crystal & system & method & energy of substitution [eV] \\
\hline
L12 Ni$_3$Ge & beryllium incorporated on the germanium sublattice, 1 in every 8 substituted & DFT (r2SCAN) & 0.48 \\